The Zn_Si-Cr_i associate in Si (charge +1, spin 3/2, about C3v symmetry, nucleus: Si with 4 Si at 2.34 to 2.35 Å, 4.9 Å from the atom with the most spin, mean of 3 alike) was studied in DFT-HSE06 (remark: may be spin-contaminated; the isotropic part lacks core polarization), where its smallest-magnitude principal value of the ²⁹Si hyperfine tensor equals -5.46 MHz, its ²⁹Si hyperfine parameter A2 (principal values ordered by magnitude) equals -5.86 MHz and its largest-magnitude principal value of the ²⁹Si hyperfine tensor equals -5.89 MHz.